DFT results

| compound | symmetry | experiment | functional | result |
|---|---|---|---|---|
| Ag7 Ga2 Sn2 Zn1 | #65 | - | DFT-r2SCAN | 450 nm reflectance 74 %; 550 nm reflectance 74 %; 633 nm reflectance 76 %; 650 nm reflectance 76 % |
| Pt4 Si3 Sr2 Zn1 | #115 | - | DFT-r2SCAN | mean Bader basin volume V_Bader of Sr 16.8 Å^3; mean Bader basin volume V_Bader of Pt 24.6 Å^3; mean Bader basin volume V_Bader of Zn 13.1 Å^3; mean Bader basin volume V_Bader of Si 13.6 Å^3 |
| Cs4US5 | I4 | - | r²SCAN+rVV10 shifted to the HSE06 gap | ordinary refractive index at 589 nm 2.31; refractive index along the c axis at 589 nm 2.13 |
| Eu1 Ru2 Si2 | #139 | - | DFT-r2SCAN | E_form -0.82 eV atom⁻¹ |
| C18H36I20N4 | #2 | - | r²SCAN+rVV10 | 2p orbital population per C atom (occupied states) 2.9; occupied C 2p band center relative to the valence band maximum -5.74 eV; 1s orbital population per H atom (occupied states) 0.7; occupied H 1s band center relative to the valence band maximum -5.69 eV; 2p orbital population per N atom (occupied states) 2.7; occupied N 2p band center relative to the valence band maximum -6.00 eV |
| La3BeSbS7 | P63 | - | DFT-r2SCAN | EFG Vzz (La) -7.98 ×10²¹ V/m²; ηQ(La) 0.66; unsigned quadrupole coupling constant (QCC) of La 39.7 MHz; La NQR frequency ν_NQR (highest line) 8.12 MHz; EFG Vzz (Be) 0.126 ×10²¹ V/m²; ηQ(Be) 0.00 |
| Ti12CuAl3 | P4/mmm | - | DFT-r2SCAN | titanium 3d density of states at the Fermi energy per eV per titanium atom 1.00; copper 3d density of states at the Fermi energy per eV per copper atom 0.13; aluminum 3p density of states at the Fermi energy per eV per aluminum atom 0.12 |
| In3 Sc2 Se6 Y1 | #12 | - | r²SCAN+rVV10 | CBM effective mass 0.99 m₀ |
| B1 LuN | - | band gap = 1.6 eV (rock-salt) | DFT-HSE06 | theoretical band-gap energy 0.85 eV |
| Ir1 Ni8 Sc3 | #160 | - | DFT-r2SCAN | average volume per atom 13.0 Å³/atom |
| Ca1 Rh4 Zr1 | #216 | - | DFT-r2SCAN | bulk modulus B 177 GPa |
| La4BiNSe2 | Cmcm | - | r²SCAN+rVV10 | average volume per atom 29.0 Å³/atom |